PtSe2Br2 (C2/m), sheet, 3 layers | r2SCAN+rVV10 | valence band maximum below the vacuum level 6.3 eV
ZrPbO₄(110) slab (I4₁/a), 3.7 Å film | SOGGA | valence band maximum below the vacuum level 6.6 eV
Sr₂FeTaO₆(010) slab (P2₁/c), 8.4 Å film | HSE (remark: not the ground state) | valence band maximum below the vacuum level 6.4 eV
KCaAs (P4/nmm), (100) surface, 7.6 Å film | TASK | valence band maximum below the vacuum level 3.2 eV
Hf₄ZrSe₈Te₂ (Cm), 2D sheet, 2 layers | HSE06+D3(BJ) (remark: doubtful: this k-mesh is coarse for a metal) | valence band maximum below the vacuum level 5.3 eV
Ti₂PdS₆ (P1̄), 2D sheet, 1 layer | rVV10 | valence band maximum below the vacuum level 5.7 eV
Hg₂ZnTe₃(100) slab (I4̄m2), 6.7 Å film | r2SCAN+D3(BJ) | valence band maximum below the vacuum level 5.1 eV
BeGeN₂, (110)-oriented film, about 7 Å thick (on the ordered crystal's own axes), with Mg for the outermost Be | r²SCAN | valence band maximum below the vacuum level 4.6 eV